crystal; space group; system; functional; remark; result
L12 NbRu₃; -; Ag dopant on a Nb site, 1 out of 8; r²SCAN+rVV10; doubtful; substitution energy 3.33 eV
MgLa₁₂In₃; P4/mmm; Hf dopant on a La site (site 2 of 5), 4.17% Hf-doped; r2SCAN; doubtful: the cells may differ in a second way, such as a distortion that only some of them made, so their differences needn't come from the stated change; "lattice constant a 5.026 angstrom; unit cell dimension c 20.45 angstrom; ⟨d_NN⟩ (dopant site, 12-fold coordination) 3.433 angstrom; ΔV/V (per-atom volumes) -2.019 %"
MnGa2O4; C2/m; (110) surface, 5.7 Å film; N12; not the ground state; CBM depth below vacuum 3.66 eV
Si2GeSn; Fmm2; (010) surface, 4.8 Å film, hydrogen-capped; r2SCAN; -; CBM depth below vacuum 3.77 eV
Hg₃S₂F₂; I2₁3; O dopant on a F site, 6.25% O-doped; HSE06; doubtful: the run may have ended in a false, metastable or unconverged electronic or spin state; "calculated maximum bandgap in the neighbourhood of the Fermi energy 1.987 eV; calculated gap between the highest occupied and lowest unoccupied levels 0.000 eV"
TiMoS₂Te₂; P-6m2; Sb dopant on a Mo site, 1 out of 4; HSE06; -; DOS within ~0.4 eV of E_F 0.277 states/eV per atom
scrutinyite-type SnO₂; -; Re dopant on a Sn site, 1 out of 8; r2SCAN; -; M_tot per cell 3 μ_B
ordered Ga₀.₅Al₀.₅As(11-20) surface; P-3m1; film 9.4 angstroms in thickness; r2SCAN; doubtful: the cell's symmetry or starting geometry may have kept it from a lower structure; E_vac − E_F 5.37 eV
WPd₄; R-3m; Ag dopant on a Pd site (next to 12 Pd), 1 out of 28; PBEsol; -; DOS within ~0.4 eV of E_F 1.050 states/eV per atom
2H-MoSe₂; P6₃/mmc; Na dopant on a Mo site, 1 out of 8; HSE06+D3(BJ); -; substitution energy 5.25 eV
Sn₅Ge₈C; Cm; Pb dopant on a Sn site (site 5 of 5), 1 out of 15; PBEsol; -; substitution energy 0.66 eV
Hf2Ti3Al2C3; R-3m; neutral C vacancy (next to 6 Ti), 40-atom cell, from the pure elements; vdW-DF2; doubtful: it includes the strain energy of another functional's geometry; E_form 3.04 eV
Ba₂CuZnO₄; P4/mmm; Sb dopant on a Cu site, 1 out of 4; r2SCAN; -; "lattice constant a 3.991 angstrom; unit cell dimension c 8.873 angstrom; ⟨d_NN⟩ (dopant site, 4-fold coordination) 1.982 angstrom; ΔV/V (per-atom volumes) 1.046 %"
Ba2WO5; Pnma; Pd substituting for W, 1 in 4; PBEsol; -; "M_tot per cell 2 μ_B; maximum local spin moment 0.495 μ_B"
Hf2PdZnGe2; Pmc21; Al substituting for Zn, 1 in 4; HSE06; -; DOS within ~0.4 eV of E_F 0.410 states/eV per atom
Sc₄Ru₂GaSn; R-3m; Cd dopant on a Ga site, 1 out of 4; r2SCAN; -; DOS within ~0.4 eV of E_F 0.484 states/eV per atom
Sc₃ZrO₆; P2₁/m; N dopant on an O site (site 2 of 6), 1 out of 24; r2SCAN; -; "lattice constant a 8.538 angstrom; b 3.118 angstrom; unit cell dimension c 8.729 angstrom; ⟨d_NN⟩ (dopant site, 4-fold coordination) 2.048 angstrom; ΔV/V (per-atom volumes) 0.232 %"
graphite (C); P6₃/mmc; substitutional Zn (site 1 of 2), 1 out of 48; rVV10; doubtful: the cell's symmetry or starting geometry may have kept it from a lower structure; substitution energy 9.58 eV
BaPb3O4; Pm; -; rSCAN; -; CBM effective mass 0.45 m₀
ReSTe; P-1; -; rVV10; doubtful: two programs disagree under rVV10; CBM effective mass 0.69 m₀
Sc2CrO6; I-42m; -; GW (G₀W₀@r²SCAN); -; calculated band gap 3.75 eV
HfSn₂GeO₈; P-4m2; -; HSE06; -; "calculated maximum bandgap in the neighbourhood of the Fermi energy 3.456 eV; calculated gap between the highest occupied and lowest unoccupied levels 3.456 eV"
Ni₅InTe; P4/mmm; Se dopant on a Te site, 1 out of 4; r2SCAN; -; substitution energy -0.15 eV
TaIr₇; Fm-3m; neutral interstitial H atom, cell size N_atoms = 32; r2SCAN; -; DOS within ~0.4 eV of E_F 0.679 states/eV per atom
La₂RhSn₄(010) surface; Amm2; film 11.5 angstroms in thickness; HSE06; -; E_vac − E_F 3.68 eV
ordered Fe₂Ga₀.₅Al₂.₅(110) surface; P4/mmm; film 8.2 angstroms in thickness; HSE06; -; total magnetic moment per atom 0.94 μB per atom
Ba₃SrAg; Pm-3m; Pd dopant on an Ag site, 25% Pd-doped; PBEsol; -; DOS within ~0.4 eV of E_F 1.081 states/eV per atom
Hf₂Au₃(110) surface; P4/nmm; film 9.9 angstroms in thickness; LDA; doubtful: it includes the strain energy of another functional's geometry; E_surf 1.80 J m⁻²
MgPd₆Ga₈(0001) surface; R-3; film 10.3 angstroms in thickness; r2SCAN; -; "mean nearest-neighbor separation 2.540 angstrom; vertical distance between the film's topmost and bottommost nuclei 8.599 angstrom; closest atom–atom distance 2.493 angstrom"
SrZn₂; P6/mmm; -; HSE06; -; calculated band gap 0.00 eV
MgCN₂(11-20) surface; R-3m; film 9.8 angstroms in thickness; LDA; -; CBM depth below vacuum 2.20 eV
NiAl2B2; P4/mbm; -; LDA; -; DOS within ~0.4 eV of E_F 0.292 states/eV per atom